{"formula": "PbSiC2", "sg": "P-4m2", "case": "In(Pb), sublattice concentration 1/8", "xc": "GGA-PBEsol", "remark": "doubtful", "total magnetic moment per cell [μ_B]": 0.150, "maximum site-projected spin moment [μ_B]": 0.005}
{"formula": "α-aluminium oxide", "case": "vanadium on the Al site, sublattice concentration 1/16", "xc": "GGA-PBE", "total magnetic moment per cell [μ_B]": 1.999, "maximum site-projected spin moment [μ_B]": 1.815}
{"formula": "Al2AsP", "sg": "P-4m2", "case": "Ge substituting for Al, 1 in 16", "xc": "revPBE+D3(BJ)", "remark": "doubtful: the moment doesn't fit the electron count, so bands are partly filled on this k-mesh", "total magnetic moment per cell [μ_B]": 0.831, "maximum site-projected spin moment [μ_B]": 0.087}
{"formula": "W2Se3Te", "sg": "P3m1", "case": "P substituting for Te, 1 in 4", "xc": "PBE+D3(BJ)", "remark": "doubtful: the moment doesn't fit the electron count, so bands are partly filled on this k-mesh", "total magnetic moment per cell [μ_B]": 0.685, "maximum site-projected spin moment [μ_B]": 0.101}
{"formula": "Si6Ge5Sn", "sg": "P3m1", "case": "Vac(Si)[0] (site 4 of 6), cell size N_atoms = 36", "xc": "r2SCAN meta-GGA", "remark": "doubtful: the moment doesn't fit the electron count, so bands are partly filled on this k-mesh", "total magnetic moment per cell [μ_B]": 0.667, "maximum site-projected spin moment [μ_B]": 0.045}
{"formula": "Sr2ZrSnO6", "sg": "I4/m", "case": "N substituting for O (6-fold site), 16.7% N", "xc": "r2SCAN meta-GGA", "total magnetic moment per cell [μ_B]": 1}
{"formula": "Ba2FeTaO6 (barium iron tantalate)", "sg": "P4/mmm", "case": "N(O) (next to 1 Ta), doped with 16.7% nitrogen", "xc": "AM05", "total magnetic moment per cell [μ_B]": 3.528, "maximum site-projected spin moment [μ_B]": 2.716}
{"formula": "CdZn2S2Se", "sg": "P3m1", "case": "Au(Zn) (next to 3 S and 1 Se), sublattice concentration 1/8", "xc": "WC", "remark": "doubtful", "total magnetic moment per cell [μ_B]": 0.433, "maximum site-projected spin moment [μ_B]": 0.088}
{"formula": "MgHg2ZnS4", "sg": "Pmm2", "case": "As substituting for S (next to 4 Hg), 25% As", "xc": "GGA-PBE", "remark": "doubtful", "total magnetic moment per cell [μ_B]": 0.428, "maximum site-projected spin moment [μ_B]": 0.137}
{"formula": "Y2Si3N4O3", "sg": "P-421m", "case": "Al substituting for Si (next to 4 N), 1 in 12", "xc": "GGA-PBE", "remark": "doubtful", "total magnetic moment per cell [μ_B]": 0.462, "maximum site-projected spin moment [μ_B]": 0.023}
{"formula": "4H-germanium", "case": "Ge(i)[0], cell size N_atoms = 32", "xc": "GGA-PBEsol", "total magnetic moment per cell [μ_B]": 0.033, "maximum site-projected spin moment [μ_B]": 0.005}
{"formula": "Na4BrCl3", "sg": "Pm-3m", "case": "Te substituting for Cl, 1 in 12", "xc": "GGA-PBEsol", "total magnetic moment per cell [μ_B]": 1, "maximum site-projected spin moment [μ_B]": 0.332}
{"formula": "Sr2PdO3", "sg": "Immm", "case": "N(O) (next to 1 Pd), sublattice concentration 1/15", "xc": "GGA-PBEsol", "total magnetic moment per cell [μ_B]": 1, "maximum site-projected spin moment [μ_B]": 0.395}
{"formula": "B20 CoSi", "sg": "P213", "case": "neutral Si vacancy, 32-atom cell", "xc": "GGA-PBEsol", "remark": "doubtful: the moment doesn't fit the electron count, so bands are partly filled on this k-mesh", "total magnetic moment per cell [μ_B]": 3.432, "maximum site-projected spin moment [μ_B]": 0.341}
{"formula": "grattarolaite (Fe3PO7)", "case": "Cu(i)[0], cell size N_atoms = 33", "xc": "PBE+U", "remark": "not the ground state", "total magnetic moment per cell [μ_B]": 44, "maximum site-projected spin moment [μ_B]": 4.261}
{"formula": "Al2CS", "sg": "R3m", "case": "Vac(Al)[0] (3-fold site), cell size N_atoms = 28", "xc": "GGA-PBEsol", "total magnetic moment per cell [μ_B]": 1, "maximum site-projected spin moment [μ_B]": 0.145}